Formula, System, Functional, Remark, Result
(001)-oriented tetragonal SrTiO3 with a clean SrO-terminated surface, "etch step COF2(g) → COF (on 1 O and 2 Sr) + F (on 3 Sr and 1 Ti) (COF2 breaking its C-F bond), cell area 1.21 nm²", rev-vdW-DF2//r2SCAN+rVV10, not checked against measurements, product energy with respect to the separated reactants -3.79 eV
isolated system of one neutral potassium atom and one neutral lanthanum atom, best candidate found for the electronic ground state, scalar-relativistic r2SCAN, -, E_HOMO at R = 2 Å -2.80 eV; E_HOMO at R = 2.2 Å -2.89 eV; E_HOMO at R = 2.4 Å -2.85 eV; E_HOMO at R = 2.6 Å -2.83 eV; E_HOMO at R = 2.8 Å -2.80 eV; E_HOMO at R = 3 Å -2.76 eV
H-covered Si(001)-2×1, "reaction GeH4(g) + H* → GeH3* + H2(g) (exchange with a surface group; the molecule's Ge atom gives one of its own H atoms to the leaving group, and takes the surface's) at a surface Ge atom next to Si, 2.36 nm² cell", transition-state theory on ωB97M-V//r2SCAN+rVV10 with a CCSD(T) cluster correction, not checked against measurements, "lg(r/s⁻¹) per free surface site, gas → TS, 1 Torr, 400 °C -10.0; lg(r/s⁻¹) per free surface site, gas → TS, 1 Torr, 600 °C -6.5; lg(r/s⁻¹) per free surface site, gas → TS, 1 Torr, 800 °C -4.2; lg(r/s⁻¹) per free surface site, gas → TS, 1 Torr, 1000 °C -2.7; log10 of the surface reaction rate constant in s⁻¹, starting from the adsorbed state, at 400 °C -2.6; log10 of the surface reaction rate constant in s⁻¹, starting from the adsorbed state, at 600 °C 1.1"
gas-phase reaction InCl2(NH2) → InCl2 + NH2, -, r2SCAN-D4//PBE0-D3(BJ), not checked against measurements, "bond dissociation enthalpy, ΔH_298 266.7 kJ/mol"
(0001) face of 4H-SiC with one hydrogen atom bonded to every surface silicon atom, "etch step (*C)3SiH + F2(g) → (*C)2SiHF + *CF (F2 breaking the Si-C back bond), in-plane cell area of 0.98 nm²", r2SCAN+rVV10, "a ligand bridges two atoms, which the equation doesn't show; on the hexagonally stacked one of this polytype's two terraces", "slab HOMO energy vs. vacuum after reaction, with any gas-phase product removed -6.30 eV; E_LUMO − E_vac of the slab (after the step, any gaseous product desorbed) -3.52 eV; change in outward dipole moment per cell after the reaction step and removal of any gaseous product, relative to the surface before the step -0.09 e Å"
"ZrO2 with the monoclinic P21/c structure, Er acceptors on 12.5% of the cation sublattice, O-site vacancies (3.12%) providing charge compensation", "fully relaxed, single Zr28Er4O62 SQS", hybrid DFT (HSE06), not checked against measurements, pseudocubic short-axis length 5.191 Å; intermediate pseudocubic lattice parameter 5.219 Å; longest edge of the pseudocubic cell 5.343 Å
wurtzite aluminum nitride, "rhenium at the aluminum position, charge 0, atom: Al with 4 N at 1.89 to 1.95 Å, 4.5 Å from the defect", DFT (r2SCAN), -, Al Bader charge q (ground state) 2.40 e; Al Bader charge variation ΔQ with respect to the perfect lattice 0.00 e
gas-phase dissociative ionization e⁻ + SiHEt → SiH⁺ + C2H5 + 2 e⁻, -, r2SCAN-D4//ωB97X-D3(BJ), not checked against measurements, thermodynamic energy threshold E_thr at 0 K 10.94 eV